Ba<sub>4</sub>Fe<sub>3</sub>TiO<sub>12</sub> (Cm, No. 8); DFT-r2SCAN; enthalpy of formation: -2.54 eV per atom
Al<sub>3</sub>RhO<sub>6</sub> (P-1, No. 2), spin-unpolarized; r2SCAN+rVV10; enthalpy of formation: -2.71 eV per atom
Na2PtF4 (P4/mmm); DFT-HSE06; enthalpy of formation: -2.11 eV per atom
FeNiP (F-43m, No. 216), spin-unpolarized; DFT-r2SCAN; enthalpy of formation: -0.36 eV per atom
Cs<sub>2</sub>CuCoS<sub>2</sub>Cl (Cccm, No. 66); DFT-r2SCAN; enthalpy of formation: -1.19 eV per atom
TiAuGa (P6<sub>3</sub>/mmc, No. 194); DFT-r2SCAN; enthalpy of formation: -0.48 eV per atom
PbMgF<sub>6</sub> (Fm-3m, No. 225); DFT-r2SCAN; enthalpy of formation: -2.73 eV per atom
Sr3MgNb2O9 (P-3c1); DFT-r2SCAN; enthalpy of formation: -3.22 eV per atom
(PH<sub>3</sub>)(HF)<sub>2</sub> (P1, No. 1); r2SCAN+D4; enthalpy of formation: -0.83 eV per atom
BaMg2F6 (P4/mmm); DFT-r2SCAN; enthalpy of formation: -3.92 eV per atom
Sr<sub>2</sub>ZnN<sub>2</sub> (I4/mmm, No. 139); r2SCAN+rVV10; enthalpy of formation: -0.77 eV per atom
SbTe<sub>2</sub> (C2/m, No. 12); r2SCAN+rVV10; enthalpy of formation: -0.07 eV per atom
ThOs<sub>2</sub>B<sub>3</sub> (Cmmm, No. 65); DFT-r2SCAN; enthalpy of formation: -0.12 eV per atom
Tl2CdBrCl3 (P21/m); DFT-PBE; enthalpy of formation: -1.03 eV per atom
La3S4 (I-43d); DFT-PBEsol; enthalpy of formation: -2.24 eV per atom; vs experimental value: formation enthalpy = -401 kcal/mol (298 K)
ErIrSn (P-62m, No. 189); DFT-PBE; enthalpy of formation: -0.83 eV per atom
KSbO<sub>3</sub> (I4<sub>1</sub>32, No. 214); DFT-r2SCAN; enthalpy of formation: -1.65 eV per atom
Na2TiF6 (P-31m); DFT-r2SCAN; enthalpy of formation: -3.45 eV per atom
CsBr<sub>2</sub>F (Cm, No. 8); r2SCAN+rVV10; enthalpy of formation: -1.48 eV per atom
PbPt<sub>2</sub>I<sub>6</sub> (P-1, No. 2); r2SCAN+rVV10; enthalpy of formation: -0.25 eV per atom
Rb<sub>2</sub>AuP (Cmcm, No. 63); r2SCAN+rVV10; enthalpy of formation: -0.56 eV per atom
NaBeN (Pnma, No. 62); DFT-r2SCAN; enthalpy of formation: -0.60 eV per atom
MgHgSn2F6 (C2/c); DFT-r2SCAN; enthalpy of formation: -2.54 eV per atom
BaAuAs (P6<sub>3</sub>/mmc, No. 194); DFT-r2SCAN; enthalpy of formation: -1.09 eV per atom